Calculated properties

Au2Bi2Sn [P21/m], (010) surface plane, 6.5 Å thick film
functional: r²SCAN
average nearest-neighbor distance: 2.794 Å
slab thickness between the outermost nuclei: 5.259 Å
shortest interatomic distance: 2.752 Å

Co2La6Rh [P-31m], (11-20) surface plane, 10.4 Å thick film
functional: r²SCAN
average nearest-neighbor distance: 2.601 Å
slab thickness between the outermost nuclei: 8.862 Å
shortest interatomic distance: 2.307 Å